Relaxed structures from a DFT study of Pt on Si's site next to interstitial C in Si (Fd-3m)

They can include metastable forms and reference structures, such as a clean host or a free molecule. Learned potentials proposed many of the starting structures, and made any amorphous part.

A periodic cell (CPtSi255, charge -1, net moment 1 μB), relaxed in HSE06:
257
Lattice="-10.8781 10.8781 10.8781 10.8781 -10.8781 10.8781 10.8781 10.8781 -10.8781" pbc="T T T"
Si 12.227 9.515 -6.836
Si 9.483 12.245 -6.839
Si 13.588 8.149 -5.487
Si 10.833 10.874 -5.509
Si 5.439 5.466 -5.398
Si 8.16 8.161 -5.446
Si 5.44 10.886 -5.441
Si 8.154 13.6 -5.444
Si 5.439 16.296 -5.39
Si 9.528 4.089 -4.069
Si 14.954 4.093 -4.094
Si 6.812 6.819 -4.058
Si 12.227 6.788 -4.126
Si 9.531 9.516 -4.095
Si 6.811 12.232 -4.074
Si 4.082 4.121 -4.021
Si 4.078 14.936 -4.046
Si 5.448 2.737 -2.691
Si 10.896 2.743 -2.704
Si 16.308 2.745 -2.72
Si 2.711 5.473 -2.686
Si 8.182 5.457 -2.704
Si 13.593 5.467 -2.743
Si 5.445 8.176 -2.711
Si 10.905 8.154 -2.744
Si 8.183 10.869 -2.72
Si 5.447 13.576 -2.702
Si 2.706 16.3 -2.699
Si 14.956 1.38 -1.355
Si 12.244 4.126 -1.354
Si 9.565 6.806 -1.354
Si 6.819 9.517 -1.355
Si 4.079 12.22 -1.354
Si 4.079 1.37 -1.347
Si 9.538 1.379 -1.347
Si 20.358 1.39 -1.347
Si 6.818 4.1 -1.347
Si 4.082 6.827 -1.342
Si 6.829 14.919 -1.347
Si 4.078 17.659 -1.348
Si 5.451 0.012 0.004
Si 10.899 0.011 0.004
Si 16.303 0.009 -0.001
Si 21.731 0.015 -0.002
Si 2.713 2.735 0.001
Si 8.207 2.768 0.011
Si 13.601 2.753 -0.001
Si 5.45 5.46 0.004
Si 11.005 5.566 0.048
Si 2.711 8.179 0.006
Si 8.192 8.162 -0.001
Si 5.448 10.865 -0.001
Si 2.71 13.579 -0.002
Si 5.454 16.292 -0.002
Si 2.705 19.022 0.002
Si 12.486 7.046 1.245
Si 6.827 1.388 1.347
Si 9.592 4.153 1.348
Si 4.08 14.937 1.349
Si 1.33 17.648 1.346
Si 14.961 -1.357 1.368
Si 1.347 1.37 1.35
Si 12.251 1.381 1.361
Si 17.648 1.384 1.351
Si 4.081 4.098 1.351
Si 14.937 4.136 1.362
Si 1.344 6.818 1.354
Si 6.82 6.812 1.361
Si 4.082 9.522 1.368
Si 9.575 9.498 1.361
Si 1.346 12.224 1.359
Si 6.823 12.209 1.351
Si 16.314 -2.725 2.724
Si 2.713 0.005 2.697
Si 8.175 0.01 2.7
Si 13.602 0.01 2.72
Si 19.004 0.009 2.692
Si -0.017 2.733 2.704
Si 5.449 2.736 2.7
Si 10.893 2.746 2.719
Si 16.298 2.753 2.712
Si 2.714 5.46 2.702
Si 8.185 5.454 2.719
Si 13.575 5.515 2.7
Si 10.954 8.136 2.699
Si -0.023 8.167 2.72
Si 5.449 8.164 2.72
Si 2.714 10.876 2.724
Si 8.192 10.859 2.712
Si -0.01 13.585 2.72
Si 5.448 13.566 2.692
Si 2.714 16.303 2.697
Si -0.015 19.031 2.697
Si -2.676 10.866 2.822
Si 6.81 -1.358 4.041
Si 4.081 1.372 4.041
Si 6.805 14.922 4.039
Si 4.076 17.666 4.042
Si 12.244 -1.358 4.072
Si 17.672 -1.357 4.075
Si 9.53 1.372 4.063
Si 14.956 1.377 4.081
Si 1.353 4.099 4.051
Si 6.811 4.091 4.063
Si 12.25 4.115 4.071
Si -1.37 6.804 4.092
Si 4.081 6.805 4.071
Si 9.554 6.811 4.07
Si 1.351 9.518 4.084
Si 6.816 9.517 4.081
Si 12.204 9.508 4.15
Si -1.324 12.244 4.135
Si 4.082 12.234 4.076
Si 1.356 14.949 4.062
Si -4.074 14.994 4.134
Si -1.368 17.674 4.062
Si 14.946 6.764 4.151
Si -4.007 9.511 4.208
Si 8.176 -2.722 5.389
Si 13.595 -2.72 5.438
Si 5.442 0.003 5.383
Si 10.879 0.002 5.425
Si 2.717 2.738 5.389
Si 8.161 2.722 5.422
Si 13.59 2.735 5.441
Si -0.001 5.437 5.437
Si 5.441 5.44 5.424
Si 2.719 8.157 5.438
Si 8.174 8.151 5.441
Si 5.447 10.88 5.437
Si 2.722 13.6 5.433
Si 8.161 13.593 5.434
Si -0.009 16.308 5.411
Si 5.435 16.273 5.369
Si 10.877 5.438 5.45
Si -2.668 8.146 5.53
Si 13.595 8.156 5.484
Si -5.43 10.887 5.493
Si 0.027 10.879 5.48
Si 10.858 10.878 5.488
Si -2.713 13.605 5.467
Si 6.823 -4.142 6.677
Si 4.08 -1.358 6.717
Si 1.297 1.386 6.676
Si 9.511 -6.797 6.801
Si 12.23 -4.074 6.802
Si 9.514 -1.361 6.774
Si 14.957 -1.356 6.796
Si 6.793 1.354 6.758
Si 12.225 1.364 6.797
Si -1.358 4.073 6.801
Si 4.078 4.075 6.774
Si 9.511 4.072 6.8
Si -4.072 6.785 6.838
Si 1.365 6.791 6.802
Si 6.803 6.786 6.796
Si 12.229 6.791 6.825
Si -6.799 9.519 6.833
Si 4.083 9.519 6.796
Si 9.497 9.517 6.832
Si -4.069 12.249 6.836
Si 1.38 12.251 6.82
Si 6.792 12.25 6.805
Si -1.318 9.521 6.857
Si 5.441 -2.82 7.977
Si 2.618 0.003 7.976
Si 8.141 -5.427 8.142
Si 8.132 -0.014 8.121
Si 0.011 2.702 8.142
Si 5.424 2.694 8.121
Si 10.861 -8.148 8.178
Si 10.86 -2.714 8.155
Si 13.59 0.001 8.152
Si 10.844 2.697 8.17
Si -2.709 5.422 8.178
Si 2.725 5.421 8.155
Si 8.136 5.405 8.17
Si 10.86 8.146 8.179
Si -5.437 8.153 8.183
Si 0.034 8.15 8.192
Si 5.44 8.151 8.152
Si -8.164 10.88 8.183
Si -2.703 10.887 8.188
Si 2.737 10.884 8.167
Si 8.137 10.887 8.175
Si 6.766 -1.48 9.339
Si 3.958 1.329 9.337
Si 3.967 -3.91 9.432
Si 1.528 -1.471 9.43
Si 12.223 -6.78 9.53
Si 6.734 -6.72 9.522
Si 9.483 -4.057 9.52
Si 12.224 -1.354 9.513
Si -1.282 1.295 9.522
Si 9.466 1.331 9.527
Si 1.381 4.045 9.52
Si 6.77 4.027 9.527
Si 12.213 4.055 9.525
Si -1.341 6.784 9.53
Si 4.085 6.785 9.513
Si 9.494 6.774 9.525
Si -4.07 9.518 9.531
Si 1.388 9.521 9.536
Si 6.781 9.519 9.524
Si 12.22 9.518 9.53
Si 4.864 -0.572 10.35
Si 8.108 -8.107 10.875
Si 10.853 -5.418 10.876
Si 5.33 -5.313 10.858
Si 8.099 -2.695 10.868
Pt 3.139 -2.298 10.932
Si 0.126 -0.109 10.858
Si 10.855 -0.008 10.878
Si 8.04 2.601 10.919
Si -2.668 2.669 10.875
Si 2.743 2.66 10.868
Si 0.021 5.414 10.877
Si 5.431 5.416 10.878
Si 10.829 5.39 10.887
Si 8.14 8.149 10.876
Si -2.704 8.152 10.88
Si 2.74 8.151 10.884
C 5.476 0.037 11.958
Si 9.494 -6.776 12.239
Si 9.482 -1.351 12.241
Si 4.088 4.043 12.241
Si 9.448 4.009 12.237
Si -1.337 4.055 12.239
Si -4.069 6.786 12.228
Si 1.379 6.783 12.232
Si 6.785 6.785 12.237
Si -6.8 9.517 12.226
Si -1.342 9.52 12.229
Si 9.498 9.519 12.227
Si 6.753 -4.046 12.254
Si 1.394 1.313 12.253
Si 6.712 1.272 12.439
Si 4.276 -1.167 12.716
Si 8.132 -5.416 13.598
Si 0.023 2.692 13.598
Si -2.706 5.422 13.582
Si 2.727 5.416 13.598
Si 8.146 5.429 13.598
Si -5.434 8.152 13.575
Si 0.021 8.154 13.58
Si 5.426 2.763 13.7
Si 5.524 -2.767 13.803
Si 2.673 0.083 13.8
Si -1.341 6.793 14.93
Si 6.788 -6.789 14.965
Si -1.35 1.349 14.965
Si 1.365 4.069 14.97
Si 4.079 6.79 14.962
Si 4.072 1.431 15.085
Si -0.002 5.438 16.315
Si 2.706 2.771 16.407
Si 1.346 1.367 17.716

A periodic cell (CPtSi255, charge -1, net moment 1 μB), relaxed in DD-r2SCAN (8.5% exact exchange):
257
Lattice="-10.8755 10.8755 10.8755 10.8755 -10.8755 10.8755 10.8755 10.8755 -10.8755" pbc="T T T"
Si 12.222 9.512 -6.834
Si 9.48 12.241 -6.837
Si 13.583 8.146 -5.486
Si 10.83 10.872 -5.506
Si 5.437 5.464 -5.396
Si 8.157 8.158 -5.445
Si 5.438 10.882 -5.439
Si 8.151 13.596 -5.442
Si 5.437 16.292 -5.389
Si 9.525 4.088 -4.067
Si 6.809 6.817 -4.057
Si 12.224 6.787 -4.122
Si 9.527 9.513 -4.094
Si 6.808 12.228 -4.073
Si 4.08 4.119 -4.021
Si 4.076 14.932 -4.045
Si 5.446 2.736 -2.69
Si 10.893 2.742 -2.703
Si 16.303 2.743 -2.72
Si 2.71 5.471 -2.686
Si 8.179 5.456 -2.703
Si 13.592 5.466 -2.741
Si 5.443 8.173 -2.71
Si 10.902 8.155 -2.741
Si 8.18 10.865 -2.72
Si 5.445 13.573 -2.702
Si 2.705 16.295 -2.698
Si 14.952 1.379 -1.355
Si 12.242 4.124 -1.354
Si 9.561 6.805 -1.354
Si 6.816 9.514 -1.355
Si 4.077 12.217 -1.353
Si 4.077 1.369 -1.347
Si 9.536 1.379 -1.347
Si 20.354 1.388 -1.347
Si 6.816 4.098 -1.347
Si 4.08 6.824 -1.342
Si 6.825 14.916 -1.347
Si 4.076 17.654 -1.348
Si 5.449 0.011 0.004
Si 10.895 0.011 0.004
Si 16.299 0.009 -0.001
Si 21.725 0.014 -0.001
Si 2.711 2.734 0.002
Si 8.204 2.766 0.011
Si 13.597 2.751 -0.001
Si 5.448 5.458 0.004
Si 11 5.563 0.046
Si 2.71 8.177 0.005
Si 8.189 8.16 -0.001
Si 5.446 10.862 -0.001
Si 2.708 13.576 -0.002
Si 5.451 16.288 -0.001
Si 2.703 19.017 0.002
Si 12.481 7.043 1.245
Si 6.824 1.387 1.347
Si 9.588 4.151 1.348
Si 4.078 14.933 1.348
Si 1.329 17.643 1.346
Si 14.957 -1.358 1.367
Si 1.346 1.37 1.35
Si 12.248 1.38 1.361
Si 17.643 1.383 1.351
Si 4.079 4.096 1.351
Si 14.934 4.133 1.361
Si 1.343 6.816 1.354
Si 6.818 6.81 1.361
Si 4.08 9.519 1.367
Si 9.571 9.497 1.361
Si 1.345 12.221 1.359
Si 6.82 12.206 1.351
Si 16.309 -2.725 2.723
Si 2.712 0.004 2.696
Si 8.172 0.01 2.699
Si 13.598 0.01 2.72
Si 18.999 0.008 2.692
Si -0.018 2.732 2.703
Si 5.447 2.735 2.699
Si 10.89 2.745 2.718
Si 16.293 2.751 2.712
Si 2.713 5.458 2.701
Si 8.182 5.453 2.718
Si 13.573 5.513 2.7
Si 10.95 8.135 2.699
Si -0.024 8.164 2.719
Si 5.447 8.161 2.72
Si 2.712 10.872 2.723
Si 8.188 10.856 2.712
Si -0.011 13.581 2.72
Si 5.445 13.562 2.692
Si 2.712 16.298 2.697
Si -0.016 19.026 2.697
Si -2.676 10.863 2.822
Si 6.808 -1.358 4.04
Si 4.079 1.371 4.04
Si 6.803 14.918 4.039
Si 4.074 17.661 4.041
Si 12.24 -1.358 4.071
Si 17.667 -1.358 4.074
Si 9.526 1.371 4.062
Si 14.951 1.376 4.081
Si 1.352 4.097 4.05
Si 6.808 4.089 4.062
Si 12.246 4.113 4.069
Si 17.661 4.087 4.087
Si -1.37 6.802 4.091
Si 4.079 6.803 4.071
Si 9.551 6.809 4.069
Si 14.943 6.763 4.15
Si 1.35 9.515 4.084
Si 6.813 9.514 4.081
Si 12.2 9.506 4.15
Si -1.324 12.24 4.134
Si 4.08 12.23 4.074
Si 9.525 12.224 4.086
Si 1.355 14.945 4.062
Si -4.074 14.989 4.134
Si -1.369 17.669 4.062
Si -4.008 9.509 4.207
Si 8.174 -2.722 5.388
Si 13.591 -2.72 5.437
Si 5.439 0.002 5.382
Si 10.875 0.001 5.423
Si 2.715 2.737 5.388
Si 8.158 2.721 5.421
Si 13.586 2.733 5.439
Si -0.001 5.436 5.436
Si 5.438 5.438 5.423
Si 10.873 5.436 5.449
Si 8.171 8.149 5.439
Si 2.718 8.154 5.437
Si 5.444 10.876 5.436
Si 2.72 13.596 5.431
Si 8.158 13.589 5.433
Si -0.009 16.305 5.412
Si 5.433 16.269 5.369
Si -2.669 8.143 5.528
Si 13.591 8.153 5.483
Si -5.429 10.884 5.493
Si 0.026 10.876 5.479
Si 10.854 10.875 5.487
Si -2.713 13.601 5.466
Si 6.821 -4.14 6.676
Si 4.078 -1.36 6.714
Si 1.297 1.384 6.676
Si 9.509 -6.796 6.799
Si 12.226 -4.073 6.801
Si 9.51 -1.361 6.773
Si 14.953 -1.356 6.795
Si 6.79 1.353 6.757
Si 12.221 1.363 6.795
Si -1.359 4.072 6.799
Si 4.076 4.073 6.772
Si 9.508 4.071 6.799
Si -4.072 6.783 6.836
Si 1.364 6.789 6.801
Si 6.8 6.784 6.795
Si 12.225 6.788 6.823
Si -6.798 9.516 6.832
Si 4.081 9.516 6.795
Si 9.494 9.514 6.83
Si -4.068 12.246 6.835
Si 1.379 12.247 6.818
Si 6.79 12.246 6.803
Si 4.074 14.966 6.781
Si -1.319 9.518 6.855
Si 5.439 -2.82 7.976
Si 2.617 0.002 7.975
Si 8.139 -5.427 8.14
Si 8.129 -0.015 8.12
Si 0.01 2.702 8.14
Si 5.422 2.692 8.12
Si 10.858 -8.146 8.176
Si 10.856 -2.713 8.153
Si 13.586 0.001 8.151
Si 10.84 2.696 8.168
Si -2.709 5.421 8.176
Si 2.724 5.419 8.153
Si 8.133 5.403 8.168
Si 0.032 8.148 8.19
Si 5.438 8.148 8.151
Si 10.857 8.143 8.178
Si -5.437 8.15 8.181
Si -8.163 10.877 8.181
Si -2.702 10.884 8.186
Si 2.735 10.881 8.165
Si 8.134 10.883 8.173
Si 6.763 -1.478 9.338
Si 3.958 1.327 9.337
Si 3.971 -3.914 9.433
Si 1.523 -1.466 9.432
Si 12.219 -6.779 9.528
Si 6.735 -6.722 9.519
Si 9.48 -4.057 9.518
Si 12.22 -1.354 9.511
Si -1.285 1.298 9.518
Si 9.462 1.33 9.524
Si 1.38 4.043 9.518
Si 6.767 4.025 9.524
Si 12.209 4.053 9.523
Si -1.342 6.782 9.528
Si 4.083 6.783 9.511
Si 9.49 6.772 9.523
Si -4.07 9.516 9.529
Si 1.386 9.518 9.534
Si 6.778 9.516 9.522
Si 12.216 9.515 9.527
Si 4.865 -0.571 10.353
Si 8.107 -8.107 10.873
Si 10.849 -5.417 10.874
Si 5.333 -5.317 10.857
Si 8.096 -2.695 10.865
Pt 3.133 -2.303 10.927
Si 0.121 -0.104 10.856
Si 10.851 -0.008 10.876
Si 8.036 2.599 10.916
Si -2.67 2.67 10.873
Si 2.742 2.659 10.865
Si 0.02 5.412 10.874
Si 5.429 5.414 10.876
Si 10.825 5.388 10.884
Si -2.705 8.15 10.877
Si 2.738 8.148 10.881
Si 8.137 8.147 10.874
C 5.473 0.035 11.96
Si 9.491 -6.775 12.236
Si 9.479 -1.351 12.238
Si 4.086 4.041 12.238
Si 9.444 4.007 12.234
Si -1.338 4.054 12.236
Si -4.069 6.784 12.226
Si 1.378 6.781 12.229
Si 6.783 6.783 12.234
Si -6.8 9.514 12.223
Si -1.342 9.518 12.226
Si 9.494 9.516 12.224
Si 6.751 -4.045 12.252
Si 1.392 1.314 12.251
Si 6.708 1.27 12.437
Si 4.267 -1.171 12.707
Si 8.13 -5.416 13.595
Si 0.022 2.692 13.595
Si -2.706 5.42 13.579
Si 2.726 5.414 13.594
Si 8.143 5.427 13.595
Si -5.434 8.15 13.572
Si 0.02 8.151 13.577
Si 5.424 2.763 13.697
Si 5.52 -2.766 13.797
Si 2.672 0.082 13.796
Si -1.341 6.79 14.926
Si 1.364 4.068 14.967
Si 4.077 6.788 14.959
Si 4.071 1.429 15.082
Si -0.003 5.437 16.311
Si 2.705 2.769 16.403
Si 1.345 1.366 17.712

A periodic cell (CPtSi255, charge -1, net moment 1 μB), relaxed in r2SCAN:
257
Lattice="-10.8885 10.8885 10.8885 10.8885 -10.8885 10.8885 10.8885 10.8885 -10.8885" pbc="T T T"
Si 12.237 9.524 -6.842
Si 9.492 12.256 -6.845
Si 8.166 8.168 -5.452
Si 13.599 8.156 -5.492
Si 10.843 10.885 -5.512
Si 5.444 5.47 -5.403
Si 5.444 10.895 -5.446
Si 8.161 13.612 -5.449
Si 5.443 16.311 -5.395
Si 9.536 4.093 -4.072
Si 6.817 6.825 -4.062
Si 12.24 6.796 -4.125
Si 9.538 9.524 -4.099
Si 6.816 12.243 -4.078
Si 4.08 14.95 -4.051
Si 4.085 4.124 -4.026
Si 5.453 2.739 -2.693
Si 10.906 2.745 -2.706
Si 16.322 2.746 -2.723
Si 2.713 5.477 -2.689
Si 8.189 5.463 -2.706
Si 13.61 5.472 -2.743
Si 5.449 8.183 -2.713
Si 10.915 8.167 -2.743
Si 8.189 10.879 -2.723
Si 5.451 13.589 -2.705
Si 2.708 16.314 -2.701
Si 14.97 1.38 -1.356
Si 12.257 4.129 -1.356
Si 9.572 6.813 -1.356
Si 6.824 9.526 -1.356
Si 4.082 12.232 -1.355
Si 4.082 1.37 -1.348
Si 9.547 1.38 -1.348
Si 20.379 1.388 -1.349
Si 6.824 4.103 -1.348
Si 4.085 6.832 -1.344
Si 6.832 14.935 -1.349
Si 4.081 17.676 -1.35
Si 5.455 0.011 0.004
Si 10.908 0.011 0.004
Si 16.319 0.008 -0.001
Si 21.752 0.013 -0.001
Si 2.715 2.737 0.002
Si 8.213 2.769 0.011
Si 13.613 2.754 -0.001
Si 5.454 5.464 0.004
Si 11.013 5.569 0.045
Si 2.713 8.187 0.005
Si 8.198 8.169 -0.001
Si 5.452 10.875 -0.001
Si 2.712 13.592 -0.002
Si 5.457 16.308 -0.001
Si 2.706 19.04 0.003
Si 12.496 7.052 1.244
Si 6.832 1.388 1.348
Si 9.599 4.156 1.349
Si 1.33 17.664 1.348
Si 14.975 -1.359 1.368
Si 1.348 1.371 1.352
Si 12.262 1.382 1.362
Si 17.664 1.384 1.352
Si 4.084 4.101 1.353
Si 14.952 4.137 1.363
Si 1.344 6.824 1.355
Si 6.825 6.819 1.362
Si 4.084 9.531 1.368
Si 9.581 9.509 1.363
Si 1.346 12.236 1.361
Si 6.827 12.221 1.353
Si 4.083 14.951 1.35
Si 2.715 0.004 2.7
Si 8.181 0.009 2.703
Si 13.615 0.009 2.723
Si 19.022 0.008 2.695
Si -0.018 2.735 2.707
Si 5.453 2.738 2.703
Si 10.903 2.748 2.721
Si 16.313 2.753 2.716
Si 2.716 5.465 2.704
Si 8.192 5.459 2.721
Si 13.589 5.52 2.702
Si 10.964 8.145 2.701
Si -0.024 8.174 2.722
Si 5.453 8.171 2.723
Si 2.715 10.885 2.726
Si 8.197 10.869 2.716
Si -0.011 13.598 2.723
Si 5.452 13.579 2.695
Si 2.715 16.318 2.7
Si -0.016 19.049 2.7
Si -2.679 10.875 2.825
Si 6.816 -1.359 4.046
Si 4.084 1.372 4.046
Si 6.811 14.936 4.044
Si 4.079 17.682 4.047
Si 12.255 -1.36 4.075
Si 17.688 -1.359 4.079
Si 9.538 1.373 4.066
Si 14.969 1.377 4.086
Si 1.354 4.102 4.055
Si 6.817 4.094 4.066
Si 12.261 4.119 4.073
Si 17.682 4.092 4.091
Si -1.371 6.81 4.096
Si 4.084 6.811 4.075
Si 9.562 6.817 4.073
Si 1.352 9.526 4.088
Si 6.821 9.525 4.086
Si 4.084 12.244 4.079
Si 9.536 12.238 4.091
Si -1.326 12.255 4.138
Si -4.078 15.007 4.138
Si 1.356 14.963 4.067
Si -1.37 17.69 4.067
Si 14.96 6.771 4.154
Si -4.014 9.52 4.211
Si 12.215 9.517 4.154
Si 8.184 -2.725 5.394
Si 13.607 -2.723 5.443
Si 5.445 0.002 5.39
Si 10.889 0.001 5.429
Si 2.719 2.74 5.394
Si 8.168 2.724 5.427
Si 13.602 2.737 5.445
Si -0.001 5.442 5.442
Si 5.445 5.445 5.429
Si 2.721 8.164 5.443
Si 8.181 8.158 5.445
Si 5.45 10.889 5.443
Si 2.723 13.611 5.437
Si 8.167 13.605 5.44
Si -0.008 16.325 5.42
Si 5.44 16.288 5.376
Si 10.886 5.442 5.455
Si -2.672 8.153 5.534
Si 13.607 8.163 5.489
Si -5.436 10.898 5.5
Si 0.026 10.888 5.485
Si 10.867 10.888 5.493
Si -2.716 13.618 5.473
Si 6.83 -4.145 6.685
Si 4.082 -1.362 6.724
Si 1.298 1.387 6.685
Si 9.52 -6.804 6.807
Si 12.241 -4.078 6.809
Si 9.522 -1.362 6.78
Si 14.971 -1.358 6.803
Si 6.798 1.355 6.765
Si 12.236 1.365 6.803
Si -1.361 4.077 6.807
Si 4.081 4.079 6.78
Si 9.519 4.075 6.807
Si -4.077 6.791 6.844
Si 1.366 6.797 6.809
Si 6.808 6.792 6.802
Si 12.24 6.796 6.831
Si -6.806 9.527 6.84
Si 4.086 9.527 6.803
Si 9.505 9.525 6.838
Si -4.073 12.261 6.843
Si 1.38 12.262 6.826
Si 6.798 12.261 6.811
Si 4.079 14.983 6.789
Si -1.321 9.53 6.863
Si 5.445 -2.824 7.988
Si 2.619 0.002 7.987
Si 8.149 -5.434 8.15
Si 8.139 -0.015 8.129
Si 0.01 2.706 8.15
Si 5.429 2.696 8.129
Si 10.871 -8.156 8.186
Si 10.869 -2.717 8.163
Si 13.602 0.001 8.16
Si 10.853 2.699 8.177
Si -2.712 5.427 8.186
Si 2.727 5.426 8.163
Si 8.143 5.409 8.177
Si -5.443 8.16 8.191
Si 0.032 8.158 8.199
Si 5.445 8.158 8.16
Si 10.87 8.153 8.187
Si -8.173 10.89 8.191
Si -2.706 10.897 8.196
Si 2.738 10.894 8.175
Si 8.144 10.896 8.183
Si 6.773 -1.48 9.348
Si 3.963 1.33 9.348
Si 3.98 -3.924 9.448
Si 1.52 -1.464 9.447
Si 12.234 -6.787 9.539
Si 6.745 -6.733 9.529
Si 9.492 -4.062 9.529
Si 12.234 -1.355 9.522
Si -1.289 1.301 9.529
Si 9.474 1.332 9.536
Si 1.382 4.048 9.529
Si 6.775 4.03 9.536
Si 12.224 4.058 9.535
Si -1.343 6.79 9.539
Si 4.088 6.791 9.522
Si 9.502 6.78 9.535
Si -4.075 9.527 9.54
Si 1.387 9.53 9.545
Si 6.787 9.527 9.533
Si 12.231 9.526 9.539
Si 4.871 -0.571 10.364
Si 8.118 -8.119 10.887
Si 10.863 -5.423 10.887
Si 5.343 -5.327 10.871
Si 8.106 -2.698 10.878
Pt 3.136 -2.307 10.94
Si 0.117 -0.1 10.87
Si 10.864 -0.008 10.889
Si 8.045 2.601 10.929
Si -2.675 2.674 10.887
Si 2.745 2.663 10.878
Si 0.02 5.419 10.887
Si 5.436 5.42 10.889
Si 10.838 5.394 10.897
Si -2.708 8.16 10.89
Si 2.742 8.158 10.894
Si 8.147 8.156 10.887
C 5.479 0.035 11.974
Si 9.455 4.012 12.248
Si -4.074 6.792 12.24
Si 1.379 6.789 12.244
Si 6.791 6.791 12.249
Si -6.808 9.525 12.238
Si -1.344 9.529 12.241
Si 9.506 9.527 12.239
Si 9.503 -6.783 12.25
Si 6.76 -4.051 12.266
Si 9.49 -1.352 12.253
Si 1.393 1.316 12.266
Si 4.091 4.047 12.253
Si -1.34 4.059 12.25
Si 6.714 1.27 12.451
Si 4.273 -1.172 12.72
Si 8.14 -5.422 13.612
Si 0.022 2.696 13.612
Si -2.71 5.427 13.595
Si 2.729 5.421 13.61
Si 8.153 5.434 13.611
Si -5.441 8.16 13.589
Si 0.02 8.161 13.593
Si 5.44 8.16 13.615
Si 5.431 2.766 13.713
Si 5.526 -2.77 13.813
Si 2.675 0.082 13.812
Si -1.343 6.799 14.944
Si 1.365 4.074 14.984
Si 4.082 6.797 14.977
Si 4.076 1.431 15.099
Si -0.003 5.443 16.331
Si 2.708 2.772 16.422
Si 1.346 1.368 17.732
